DFT results

Task: estimate the optB86b-vdW on r2SCAN geometries result for Ca diffusion by exchange with a vacancy in cubic NiAl [#221] (starting from an Ca_Ni–V_Ni pair, whose minimum-energy arrangement puts Ca on the Al sublattice) (remark: the same calculation in r2SCAN missed its lab check; may not be converged with the cell's size; an upper bound).
Answer: diffusion activation energy at constant vacancy concentration 2.36 eV

Q: What does RPBE on r2SCAN geometries give for Hf diffusion by exchange with a vacancy in tetragonal Nb4N3 [#139] (substitutional on the Nb site, paired with V_Nb) (remark: the same calculation in r2SCAN missed its lab check)?
A: The diffusion activation energy at constant vacancy concentration is 3.68 eV.

Task: estimate the optB86b-vdW on r2SCAN geometries result for Ir migration by the vacancy mechanism in MoN [Pnma] (on Mo's site, paired with a vacancy of Mo, axes b < c < a) (remark: the same calculation in r2SCAN missed its lab check; the perfect host can distort, which makes this less sure).
Answer: diffusion activation energy at constant vacancy concentration 2.48 eV

Q: What does r2SCAN give for K migration by the vacancy mechanism in ZrSi2 [Cmcm] (on Si's site, paired with a vacancy of Si, axes c < a < b) (remark: this method missed its lab check)?
A: The diffusion activation energy at constant vacancy concentration is 0.87 eV.

Q: What does r2SCAN give for Mn migration by the vacancy mechanism in IrSi [Pnma] (on Ir's site, paired with a vacancy of Ir, axes b < a < c) (remark: this method missed its lab check)?
A: The diffusion activation energy at constant vacancy concentration is 2.50 eV.

Task: estimate the optB86b-vdW on r2SCAN geometries result for Bi migration by the vacancy mechanism in TiB2 [P6/mmm] (on Ti's site, paired with a vacancy of Ti) (remark: the same calculation in r2SCAN missed its lab check; may not be converged with the cell's size; an upper bound).
Answer: diffusion activation energy at constant vacancy concentration 4.77 eV

Task: estimate the optB86b-vdW on r2SCAN geometries result for Ga diffusion by exchange with a vacancy in hexagonal NbN [#187] (substitutional on the Nb site, paired with V_Nb) (remark: the same calculation in r2SCAN missed its lab check).
Answer: diffusion activation energy at constant vacancy concentration 2.32 eV

Task: estimate the optB86b-vdW on r2SCAN geometries result for Sn diffusion by exchange with a vacancy in cubic RhAl [#221] (substitutional on the Al site, paired with V_Al) (remark: the same calculation in r2SCAN missed its lab check).
Answer: diffusion activation energy at constant vacancy concentration 1.69 eV